compound; symmetry; functional; remark; MoN–NbN mixing energy (P63/mmc endmembers as reference) [meV per atom]
NbMo2N3; P6322; r²SCAN; doubtful; -11.53